monoclinic ZrO2 in P21/c, Mo on Zr's site by HSE06 hybrid DFT => highest stable defect charge state 2 e, minimum stable charge state -1 e
ordered Hf0.5Zr0.5O2 in P21, Pt at the Zr position, ordered alloy by DD-RSH-CAM (remark: the carriers may be the host's own; a charge may not be stable; a further charge may be stable) => highest stable defect charge state 3 e
cubic ordered Mg0.125Zn0.875Se in F-43m, Nb at the Mg position, ordered alloy by r2SCAN with HSE06 band edges (remark: a charge may not be stable; a further charge may be stable) => highest stable defect charge state 3 e
triclinic ordered GeSe0.75S0.25 in P-1, Li interstitial, ordered alloy by HSE06 hybrid DFT (remark: a lower state may be missing; this method missed its lab check) => highest stable defect charge state 1 e, minimum stable charge state 0.00 e
monoclinic YAl3N4 in Cm, Nb at the Al position, ordered compound, not a random alloy, Wyckoff site 2a, 4 × N at d_avg = 1.95 Å by DD-RSH-CAM => highest stable defect charge state 2 e, minimum stable charge state 0.00 e
cubic ordered In0.25Al0.75P in P-43m, Bi at the In position, ordered alloy by DD-RSH-CAM => highest stable defect charge state 2 e, minimum stable charge state 0.00 e
zinc-blende ZnS in F-43m, Sn at the S position by DD-RSH-CAM (remark: a further charge may be stable) => highest stable defect charge state 4 e, minimum stable charge state -2 e
zircon (ZrSiO4), Cu at the Zr position by r2SCAN with HSE06 band edges (remark: this method missed its lab check) => highest stable defect charge state 1 e, minimum stable charge state -3 e
triclinic ordered GeSe0.25S0.75 in P-1, Ga at the Ge position, alloy with ordered site occupancy, 2i crystallographic site with 3 adjacent sulfur atoms, 2.44 Å away on average by r2SCAN+rVV10 with HSE06 band edges (remark: this method missed its lab check) => highest stable defect charge state 1 e, minimum stable charge state -1 e
zinc-blende ZnSe, Ba at the Zn position by r2SCAN with HSE06 band edges => highest stable defect charge state 1 e, minimum stable charge state 0.00 e
tetragonal PTO in P4mm, Sr at the Ti position by DD-RSH-CAM (remark: a further charge may be stable) => highest stable defect charge state 0.00 e, minimum stable charge state -2 e
CH_Se substitutional complex in monolayer 1T-SnSe2 without substrate by dielectric-dependent range-separated hybrid r2SCAN => most positive thermodynamically stable charge 1 e, lowest stable charge state -1 e
quartz-type germania, Ag at the Ge position by r2SCAN with HSE06 band edges (remark: a further charge may be stable) => highest stable defect charge state 3 e, minimum stable charge state -3 e
InAl3As4 in P-43m, Mg on Al's site, an ordered alloy by HSE06 hybrid DFT (remark: not checked against measurements) => highest stable defect charge state 0.00 e, minimum stable charge state -1 e
3R-molybdenum disulphide, Pd at the Mo position by HSE06 hybrid DFT => highest stable defect charge state 0.00 e
Zn4SeS3 in P-43m, interstitial Ag, an ordered alloy by HSE06 hybrid DFT (remark: a lower state may be missing; a further charge may be stable; a charge may not be stable; this method missed its lab check) => highest stable defect charge state 1 e, minimum stable charge state -1 e
MgAl2O4 spinel in Fd-3m, Sn on Al's site by r2SCAN with HSE06 band edges (remark: this method missed its lab check) => highest stable defect charge state 1 e, minimum stable charge state -1 e
orthorhombic silicon carbodiimide nitride (Si2CN4) in Aea2, Cu interstitial by HSE06 hybrid DFT (remark: a lower state may be missing; a further charge may be stable; this method missed its lab check) => highest stable defect charge state 2 e
cubic ordered In0.75Al0.25As in P-43m, Au at the In position, ordered alloy by DD-RSH-CAM => highest stable defect charge state 0.00 e
zinc-blende gallium antimonide in F-43m, vanadium at the Ga position by r2SCAN+rVV10 with HSE06 band edges (remark: a charge may not be stable; a further charge may be stable; this method missed its lab check) => highest stable defect charge state 0.00 e, minimum stable charge state -1 e
Zn2SnO4 in P4122, Pd on Zn's site, on the 4a site with 6 O neighbours at a mean 2.13 Å by DD-RSH-CAM => highest stable defect charge state 2 e, minimum stable charge state 0.00 e
rutile MgF2 in P42/mnm, Er on Mg's site by r2SCAN with HSE06 band edges (remark: a further charge may be stable; this method missed its lab check) => highest stable defect charge state 1 e, minimum stable charge state 0.00 e
cubic STO in Pm-3m, Se at the O position by r2SCAN with HSE06 band edges (remark: a further charge may be stable) => highest stable defect charge state 4 e, minimum stable charge state 0.00 e
monoclinic BiSbTe3 in P2/m, W interstitial, ordered alloy by DD-RSH-CAM (remark: a lower state may be missing; a further charge may be stable; this method missed its lab check) => highest stable defect charge state 3 e, minimum stable charge state 0.00 e